Simulation summary

* Y2SiSe (P4/mmm): optB88-vdW (remark: doubtful: it includes the strain energy of another functional's geometry) energy of formation -1.42 eV per atom
* barium orthothiosilicate (Ba2SiS4) (Ama2): LDA (remark: doubtful: it includes the strain energy of another functional's geometry) energy of formation -1.69 eV per atom
* Ba3BeN2Se (P4/mmm): PBEsol energy of formation -0.92 eV per atom
* YAuSi (P63mc): SCAN (remark: doubtful) energy of formation -1.08 eV per atom
* PdLaP (F-43m): PET-OMat-S (machine-learned potential) energy of formation -1.01 eV per atom
* Sc3CuZn3Si2 (P-62m): r2SCAN energy of formation -0.64 eV per atom
* InIr3V2 (P4/mmm): MACE-MPA-0 (machine-learned potential) energy of formation -0.36 eV per atom
* Si4GeSn3 (Amm2): LDA energy of formation 0.13 eV per atom